First-principles data

Compound	Space group	System	Theory	Remark	Result
Ta<sub>2</sub>Nb<sub>3</sub>CN<sub>4</sub>	#156	O on the C site, 1 in 4	PBE	doubtful	average DOS within approximately ±0.4 eV of the Fermi level 0.209 states/eV per atom
Cd<sub>3</sub>HgS<sub>4</sub>	#8	-	LDA	-	hole conductivity effective mass (directional harmonic mean) 0.179 mₑ
MgCd2Zn3O6	C2	(100) surface, 10.1 Å film	PBE	-	mean nearest-neighbor separation 1.986 Å; extent of the slab's atomic coordinates along the surface normal 8.460 Å; minimum nearest-neighbour distance 1.875 Å
ε-gallium monoselenide	-	2D form, 4 layers	PBE+D3(BJ)	-	cleavage energy 0.3 J/m2